When a ZrPd2Sb(10-10) slab (space group No. 194) (3.8 Å film) is calculated with PBEsol, the vacuum work function is 4.00 eV.
We ran r2SCAN+SOC on the (11-20) surface of Hf2CBi (space group P63/mmc) (6.8 Å film) and found that its vacuum work function is 3.95 eV.
When an Au5In2(100) slab (space group No. 15) (13.1 Å film) is calculated with r2SCAN, the vacuum work function is 4.53 eV.
When Si replacing As (6-fold site) in a sheet of diarsenic triselenide (6.25% Si) is calculated with PBEsol, the vacuum work function is 4.38 eV.
We ran rVV10 on a 2D sheet of BiIn3Te6 (space group No. 11) (1 layer) and found that its vacuum work function is 4.57 eV.
When a Sc2Ir6B(111) slab (space group No. 225) (18.4 Å film) is calculated with PBEsol, the vacuum work function is 5.22 eV.
We ran HSE06 on the (110) surface of NbAlC (space group P4/nmm) (8.9 Å film) and found that its vacuum work function is 3.73 eV.
When the (0001) surface of BaPb3 (space group R-3m) (14.2 Å film) is calculated with r2SCAN, the vacuum work function is 3.19 eV.
When Al replacing Sn (site 2 of 4) in a sheet of HfSn4SSe9 (25% Al) is calculated with LDA, the vacuum work function is 6.27 eV.
When a Pd2Ni3(10-11) slab (space group No. 166) (4.5 Å film) is calculated with r2SCAN+rVV10, the vacuum work function is 4.84 eV.
We ran LDA on a CaNiSi2(001) slab (space group No. 63) (3.9 Å film) and found that its vacuum work function is 3.45 eV.
We ran GAM on a Rh3Ga2Al2(0001) slab (space group No. 166) (13.5 Å film) (remark: doubtful) and found that its vacuum work function is 4.38 eV.
When a Ta4Ru5Zn(110) slab (space group No. 123) (8.9 Å film) is calculated with HSE06, the vacuum work function is 4.73 eV.
When a MgAuZn2(100) slab (space group No. 139) (10.1 Å film) is calculated with HISS+SOC (remark: doubtful), the vacuum work function is 4.20 eV.
We ran AM05 on a Co4PdNi(110) slab (space group No. 38) (6.4 Å film) and found that its vacuum work function is 4.45 eV.
When a Mo2IrCo(110) slab (space group No. 123) (5.7 Å film) is calculated with HSE06, the vacuum work function is 4.46 eV.
We ran HSE12s on a Pd5AgSn3(11-20) slab (space group No. 193) (7.9 Å film) and found that its vacuum work function is 4.51 eV.
We ran SG4 on the (11-20) surface of Ag3Al (space group R-3m) (5.8 Å film) and found that its vacuum work function is 4.00 eV.
When an Ag2Cu5(10-11) slab (space group No. 166) (11.5 Å film) is calculated with r2SCAN+SOC, the vacuum work function is 4.45 eV.
We ran r2SCAN on a SrCu3Ge2(110) slab (space group No. 12) (7.8 Å film) and found that its vacuum work function is 3.44 eV.
When the (100) surface of Sc2ZrIn (space group I4/mmm) (6.6 Å film) is calculated with vdW-DF-cx, the vacuum work function is 3.47 eV.
When a (100)-cut slab of BaAu3Ge (about 12 Å thick (on the ordered crystal's own axes), with Ag for the outermost Au) is calculated with vdW-DF2, the vacuum work function is 3.99 eV.
We ran HSE06 on a (110)-cut slab of TiRuIrAl (about 11 Å thick, with In for the outermost Al) (remark: doubtful: this k-mesh is coarse for a metal) and found that its vacuum work function is 4.38 eV.
When a La4Y4Sc(100) slab (space group No. 139) (10.6 Å film) is calculated with PBEsol, the vacuum work function is 3.02 eV.